Computed values

ScTi2AlC (P4/mmm) was studied in r²SCAN, where its mean interband ε2 from 800 to 2500 nm equals 9.7.

Within r²SCAN, Au5Ge (C2) is found to have a mean interband ε2 from 800 to 2500 nm of 57.